r²SCAN+rVV10 predicts that ordered YInSe<sub>0.5</sub>S<sub>1.5</sub> in P3m1, no. 156 has an electrons per atom (filled shells, S 3p) of 4.7 and a band centre from the valence band top (filled shells, S 3p) of -3.19 eV.

r²SCAN predicts that Ga<sub>2</sub>ZnAu<sub>3</sub> in Pmmn, no. 59 has a bulk modulus of 101 GPa.

r²SCAN gives BaPt(AsO4)2 in C2/m a quadrupole coupling size (As) of 54.0 MHz and a highest NQR line (As) of 27.0 MHz.

r²SCAN gives AuPdSr in Imma, no. 74 a bulk modulus of 87 GPa.